Simulation summary

a-HfO2 with 6.7 OH per nm², modified by swapping OH for Br at 1.7 per nm², recoil ejection of HfBr from the surface, whole HfBr group kicked along the outward surface normal, 5 Hf–O bonds to the surface, group's Hf atom 2.58 Å below the topmost atom, 1.19 nm² cell, 0 K by r2SCAN meta-GGA (remark: not checked against measurements; a learned potential made the glass) => frozen-atom removal energy (to take neutral HfBr far away with every atom frozen) 20.12 eV
reaction Al(C2H5)2* + ZrCpCl3* → Al(C2H5)2Cl* + ZrCpCl2* on Al-terminated D023-ZrAl3(110) by harmonic transition-state theory on optB88-vdW//rev-vdW-DF2 (remark: the same calculation in rev-vdW-DF2 missed its lab check on barriers; a reactant or product has no intact minimum; further bonds break past the saddle) => log10 of the backward rate constant in s⁻¹ (300 °C, per site at unit coverages) 5.3